YIn2Ga2N5 (space group Immm); r²SCAN; calculated smallest direct gap 1.067 eV
Sc2GaAlN4 (space group I-4), +3% uniaxial strain along [110]; GW (G0W0 from HSE06); calculated smallest direct gap 4.441 eV
Pb4Bi4Se5Te5 (space group Pm), +0.8% biaxial strain in the (001) plane; GFN1-xTB (tight binding); energy relative to the unstrained cell 0.738 meV/atom; mean in-plane stress, positive in tension 0.515 GPa
monoclinic Mo3HfN4 (space group C2/m), -1% [001] uniaxial strain; r²SCAN; longest distance from Hf to its first shell of neighbours 2.241 Å; mean transverse strain 0.229 %